Computed values

tetragonal FePdAl2 (space group P4/mmm) by r²SCAN -> logarithmic volume derivative of the magnetic moment 4.01, bulk modulus 146 GPa
ScZrSe2 (space group Imm2) by r²SCAN -> logarithmic volume derivative of the magnetic moment 0.72, bulk modulus 104 GPa
orthorhombic Mn3Al2B2 (space group Cmmm) by r²SCAN -> logarithmic volume derivative of the magnetic moment 1.41, bulk modulus 113 GPa
orthorhombic LaCoNi (space group Imma) by r²SCAN -> logarithmic volume derivative of the magnetic moment 1.47, bulk modulus 83.2 GPa